Simulation summary

With LAK + Boltzmann transport with a constant mean free path, we obtain for tetragonal LaCu4P3 (P4/nmm, #129) (r2SCAN structure) (remark: not checked against measurements) a three-axis-averaged transverse orbital Δρ/ρ(0) at Bℓ = 100 T nm (ℓ the mean free path) of 4.3 %, a three-axis-averaged transverse orbital Δρ/ρ(0) at Bℓ = 1000 T nm (ℓ the mean free path) of 72 %, an ordinary (orbital) longitudinal magnetoresistance averaged over three axes at a field–mean-free-path product of 100 T nm of 1.2 % and an ordinary (orbital) longitudinal magnetoresistance averaged over three axes at a field–mean-free-path product of 1000 T nm of 12 %.
Calculations on Ti(N(CH3)2)2(NH2)Cl adsorbed on N/Ti-terminated TiN(100) with optB88-vdW//rev-vdW-DF2 (remark: the same calculation in rev-vdW-DF2 missed its lab check) yield an energy of formation from Ti(s), CH4(g), NH3(g), HCl(g) and H2(g) of -2.98 eV.
Calculations on the Ge–P complex (GeSi–PSi) in low quartz (SiO2) (charge +1, C1 symmetry, atom: the defect's P, with 4 O as neighbours) with PBEsol at r2SCAN's lattice yield an ω_E (stiffest axis, all other atoms clamped) of 758 1/cm.
With r2SCAN+rVV10, we obtain for the reaction GeH3SiH3(g) + H* → SiH3* + GeH4(g) (exchange with a surface group; the two bonds swap partners) at a surface Ge atom next to Ge on hydrogen-covered Si(001) with a (2×1) reconstruction (2.36 nm² cell) a d_Si–Ge (newly formed bond, final state) of 2.37 Å.